At the BLYP level, Rh substituting for Al in Pt3Al (P4/mbm) (1 in 8) (remark: doubtful: it includes the strain energy of another functional's geometry) shows a ΔE_sub of 4.56 eV. At the r²SCAN level, a (0001)-oriented calcium iridate surface (#148) (9.7 Å film) shows a highest spin moment of any atom of 0.512 μB. According to TM, a (001)-oriented Sb5Se8 surface (#216) (11.7 Å film) (remark: doubtful: it includes the strain energy of another functional's geometry) has a surface energy σ of 0.16 J/m2. At the HSE level, Cd replacing In in In-Ga compound InGa3 (#99) (1 in 8) (remark: doubtful) shows a N(E) within ~0.4 eV of EF of 0.353 states/eV per atom.